With DFT (LDA), we obtain for a F dopant on a S site (next to 3 Mo) in MoTiS<sub>2</sub>Se<sub>2</sub> [P3m1] (site fraction 1/8) (remark: doubtful) a density of states within about 0.4 eV of the Fermi level of 0.332 states/eV per atom.